Computed values

Crystal; Symmetry; System; Theory; Remark; Vacuum work function [eV]
AuPd₄Ca₅ (110); P4/mmm; 9.9 Å film; HISS; -; 2.99
Pt₈Hf (100); I4/mmm; 4.2 Å film; DFT (PBEsol); -; 5.40
Zn₃AuSr (100); I4mm; 6.4 Å film; hybrid DFT (HSE06); -; 3.26
GaHf₅ (010); Cmmm; 13.1 Å film; DFT (PBEsol); -; 4.28
InAg₂Se₂S (010); Cc; 12.5 Å film; DFT (r2SCAN); -; 5.92
GaAg₂PdF₆ (110); P1̄; 6.5 Å film; hybrid DFT (HSE06); -; 6.47
NiSi; -; (001) film, about 11 Å thick, with Pt for the outermost Ni; DFT (PBEsol); -; 4.67
Al₃CuRu₂; -; thin (010)-oriented layer, about 12 Å thick ({110} on the underlying cubic axes), with Co for the outermost Ru; DFT (PBEsol); -; 4.73
Ti₄SiC₂S (112̄0); P6̄m2; 7.7 Å film; r2SCAN+D3(BJ)-ATM; -; 3.48
Sn₂PdCo (101̄0); P3̄m1; 3.4 Å film; BLYP; -; 4.02
InAg₂Sr₂ (100); C2/c; 15.4 Å film; DFT (PBEsol); -; 2.52
Ni₄TiP₂ (001); P4₂/mnm; 8.8 Å film; hybrid DFT (HSE06); -; 4.75
Ti₃Te; -; thin (111)-oriented layer, about 7 Å thick, with Zr for the outermost Ti; WC; -; 4.00
Ga₄PdSc₅ (101); P4/mmm; 13.0 Å film; SG4; -; 3.53
Fe₂YLaCGe₂ (010); Cm; 6.0 Å film; hybrid DFT (HSE06); doubtful; 3.68
Pd₃Co (110); P4/mmm; 7.6 Å film; DFT-LDA; -; 5.30
PtCaBa (100); P4/nmm; 9.4 Å film; HSE03; -; 2.51
PtTiGe₂ (010); Pmc2₁; 12.9 Å film; DFT (PBEsol); -; 4.88
Zr₄N₃ (100); I4/mmm; 11.4 Å film; DFT (PBEsol); -; 2.81
MoWGe₂ (112̄0); P6̄m2; 6.3 Å film; r2SCAN+SOC; -; 4.45
AuNb₄ (100); C2/m; 20.2 Å film; hybrid DFT (HSE06); -; 3.45
niobium diarsenide (100); C2/m; 4.1 Å film; DFT (r2SCAN); -; 5.12
MoTaO₄ (100); I4₁md; 6.9 Å film; DFT (r2SCAN); -; 4.89
CuCo₂Ru (100); I4̄m2; 7.0 Å film; hybrid DFT (HSE06); -; 4.37